DFT results

## Fe3Co (1 0 0) surface (P4/nmm), 7.0 Å film
SevenNet-l3i5 (machine-learned potential) results
surface energy: 2.83 J/m²

## Ca2NiCu (11-20) surface (R3m), 6.1 Å film
WC results
surface energy: 1.12 J/m²

## Ba2IrO3 (0 1 0) surface (Immm), 8.0 Å film
r²SCAN+D3(BJ) results
surface energy: 1.22 J/m²

## AuSnSb2 (1 1 0) surface (I-42d), 4.5 Å film
PET-MAD-S 1.6 (machine-learned potential) results
surface energy: 0.43 J/m²

## ZrCo4P2 (P42/mnm), (001) surface, 5.2 Å film
PET-OMat-S (machine-learned potential) results
surface energy: 2.24 J/m²

## Au4In2Sb (10-11) surface (R-3m), 15.6 Å film
N12 results
remark: doubtful: it includes the strain energy of another functional's geometry
surface energy: 0.19 J/m²

## ordered ZrIn0.5Al0.5 (1 0 0) surface (I4/mmm), 6.5 Å film
r²SCAN results
surface energy: 1.48 J/m²

## TlCl (0 0 1) surface (Fm-3m), 15.8 Å film
MACE-MPA-0 (machine-learned potential) results
surface energy: 0.10 J/m²

## ThPo2Br2 (0 0 1) surface (C2/m), 13.5 Å film
GGA-PBEsol results
surface energy: 0.08 J/m²

## Y3PdCu2 (1 1 0) surface (P4/mmm), 4.9 Å film
rVV10 results
remark: doubtful: it includes the strain energy of another functional's geometry
surface energy: 1.15 J/m²

## TaNO (C2/m), (001) surface, 12.8 Å film
optB88-vdW results
remark: doubtful: it includes the strain energy of another functional's geometry
surface energy: 1.28 J/m²

## BaAuSn (11-20) surface (P-6m2), 9.8 Å film
WC results
remark: doubtful: it includes the strain energy of another functional's geometry
surface energy: 0.88 J/m²